{"compound": "β-Si3N4(0001) with NH2 and NH coverages of 6.0 and 6.0 nm⁻²", "system": "band of the C-H stretch of CH3 bonded to N (one mode per cell) at the reacting site after the step N-Hf(NH2)(NEtMe)2* + NH3 → N-Hf(NH2)2(NEtMe)* + HNEtMe (earlier: Hf(NEtMe)4 binds at N-H and loses NEtMe as HNEtMe, then NH3 replaces the grafted group's NEtMe with NH2, releasing HNEtMe), in-plane cell area of 1.5 nm²", "method": "PBEsol", "remark": "not checked against measurements; the product may have lower forms", "IR intensity per cell with the field normal to the surface [km/mol]": 42}
{"compound": "α-quartz SiO2(0001) covered with geminal silanols at a density of 9.7 nm⁻²", "system": "band of the symmetric Si-C stretch of CH3 bonded to Si (mixed with the symmetric Si-O stretch of O bonded to two Si; one mode per cell) at the reacting site after the step O-H* + SiMe3(NMe2) → O-SiMe3* + HNMe2, in-plane cell area of 1.4 nm²", "method": "r²SCAN+rVV10", "remark": "not checked against measurements; the product may have lower forms; less sure, as it couples to atoms that were held", "IR intensity per cell with the field normal to the surface [km/mol]": 1.8}
{"compound": "H-covered Si(001)-2×1", "system": "band of the bend of SiH bonded to three Si (the higher in wavenumber of 2 such; one mode per cell) at the reacting site after the step BH3(g) + H* → BH2* + H2(g) (at a surface Ge atom next to Si), 2.4 nm² cell", "method": "r²SCAN+rVV10", "remark": "not checked against measurements; the product may have lower forms", "IR intensity per cell with the field normal to the surface [km/mol]": 0.2}
{"compound": "amorphous InGaZnO4 with 6.9 OH/nm²", "system": "band of the bend of OH bonded to two Zn (the higher in wavenumber of 2 such; one mode per cell) at the reacting site after the step O-H* + O-WF5* → (O)2WF4* + HF (earlier: WF6 binds at O-H and loses F as HF), in-plane cell area of 1.2 nm²", "method": "PBEsol", "remark": "not checked against measurements; one small patch, and a learned potential made the glass; the product may have lower forms", "IR intensity per cell with the field normal to the surface [km/mol]": 2.7}
{"compound": "clean Mo(110)", "system": "band of the antisymmetric deformation of CH3 bonded to three Mo (2 modes per cell) at the reacting site before the step Me* + H* → CH4 (earlier: CH4 dissociates at a bond to H), in-plane cell area of 1.1 nm²", "method": "rev-vdW-DF2", "remark": "not checked against measurements", "IR intensity per cell with the field normal to the surface [km/mol]": 3.5}
{"compound": "hydroxylated monoclinic HfO2(001), with 7.6 bridging OH per nm²", "system": "band of the antisymmetric Hf-O stretch of O bonded to two Hf and Mo (mixed with the antisymmetric Mo-O stretch of O bonded to two Hf and Mo; the higher in wavenumber of 2 such; one mode per cell) at the reacting site after the step O-H* + O-MoO2Cl* → (O)2MoO2* + HCl (earlier: MoO2Cl2 binds at O-H and loses Cl as HCl), 1.1 nm² cell", "method": "rev-vdW-DF2", "remark": "not checked against measurements; the product may have lower forms", "IR intensity per cell with the field normal to the surface [km/mol]": 2.7}
{"compound": "clean Ru(0001)", "system": "band of the up-and-down vibration of H bonded to three Ru (one mode per cell) at the reacting site before the step Cl* + H* → HCl (earlier: HCl dissociates at a bond to H), in-plane cell area of 1.0 nm²", "method": "rev-vdW-DF2", "remark": "not checked against measurements", "IR intensity per cell with the field normal to the surface [km/mol]": 0.2}